First-principles data

## amorphous In-Ga-Zn-O (In:Ga:Zn = 1:1:2), Zn atom (bonded to 4 O at 1.95 to 2.03 Å), quenched structure 5, no defects
r2SCAN with semicore states results
remark: such values missed their lab check; a learned potential made the glass; the sign means little, as η is near 1
quadrupole coupling C_Q of ⁶⁷Zn: 8.4 MHz